At the r2SCAN+rVV10 level, the reaction Ga-O + NH3 → Ga-NH2 + H-O of one molecule with one Ga-O bond in amorphous Ga2O3 (at one 1.79 Å bond picked for a low transition state and for a low product, with the attacked Ga bonded to 4 O, and the leaving O to 2 Ga at an angle of 103° to the bond) (remark: barely checked against measurements; a learned potential made the glass; other bonds change too; probably about 0.2 eV too low, to judge by coupled cluster on molecules; the search is unsure in glasses with a metal; the attacked bond doesn't fully break; includes a lasting rearrangement of the glass) shows a saddle-point energy (isolated molecule + pristine glass taken as zero) of -0.32 eV. According to DFT-HSE06, an O vacancy near the interface of orthorhombic Hf0.5Zr0.5O2(100) on amorphous Al2O3 (within a-Al2O3, 3.4 Å beyond interface 1, first shell of 3 Al) (remark: one site in one model; shallow levels aren't counted; the defect moves or rebonds away from this site; a lower structure may be missing) has a stable charge state with the Fermi level at the VBM of orthorhombic Hf0.5Zr0.5O2 of 2 e and a thermodynamically stable charge state at E_F = E_CBM of orthorhombic Hf0.5Zr0.5O2 of 0.00 e.